Simulation summary

Within DFT-HSE06, the (110) surface of Hf4CN (I41md) (8.0 Å film) is found to have a calculated band-gap energy of 0.00 eV. Within DFT-HSE06, the (110) face of AgTeI (C2/m) (t_film = 11.7 Å) is found to have a calculated band-gap energy of 0.00 eV. The (100) face of RhPt3 (I4/mmm) (t_film = 5.8 Å) was studied in HSE12s, where its calculated band-gap energy equals 0.00 eV. LaCu2Si2 (Fmmm) was studied in DFT-HSE06, where its calculated band-gap energy equals 0.00 eV. Experiment gives LaCu2Si2 (ThCr2Si2 type, I4/mmm) a band gap of 0 eV (a metal, no gap). Within DFT-HSE06, NbW3Ni4Ge4 (Pm) is found to have a calculated band-gap energy of 0.00 eV. BaPbMgF6 (Cmcm) was studied in DFT-r2SCAN, where its calculated band-gap energy equals 5.74 eV. Within HSE03, a (11-20) film of Ta4SnC2P (about 8 Å thick (on the ordered crystal's own axes), with Si for the outermost Sn) is found to have a calculated band-gap energy of 0.00 eV. Within DFT-r2SCAN, the (110) face of Cs2TaBr2I4 (C2/m) (t_film = 19.3 Å) is found to have a calculated band-gap energy of 0.00 eV. The (001) face of GdLuO3 (Pnma) (t_film = 11.2 Å) was studied in DFT-HSE06, where its calculated band-gap energy equals 4.02 eV. Ni4MnFe3 (I4/mmm) was studied in DFT-PBEsol, where its calculated band-gap energy equals 0.00 eV. Within PBEsol+DMFT, a sheet of VP2S6 (R3) (1 layer) is found to have a calculated band-gap energy of 0.00 eV. Within r2SCAN+D3(BJ)-ATM, the (11-20) face of NaLiTa2S4 (P-3m1) (t_film = 8.3 Å) is found to have a calculated band-gap energy of 0.24 eV.